The (10-10) surface of AgCu2 (P-3m1) (11.7 Å film) was studied in PBEsol, where its calculated band gap equals 0.0 eV. Within PBEsol, the Co2PAs(010) surface (Pmn2_1, no. 31) (15.6 Å film) is found to have a calculated band gap of 0.0 eV. Within PBE, BaSrCd4P4 (C2/m, no. 12) is found to have a calculated band gap of 0.9 eV. Within LDA, the ScAlN2(110) surface (P4/mmm, no. 123) (4.3 Å film) is found to have a calculated band gap of 1.2 eV. Na2Te (Fm-3m) was studied in r2SCAN, where its calculated band gap equals 2.9 eV. An ultrathin sheet of Hf2SnS3Se3 was studied in LAK, where its calculated band gap equals 1.1 eV. Within r2SCAN, the RbCd4As3(11-20) surface (R-3m, no. 166) (8.9 Å film) is found to have a calculated band gap of 0.4 eV. Within rSCAN, Hf3Zr2S10 (C2/m, no. 12) is found to have a calculated band gap of 1.0 eV.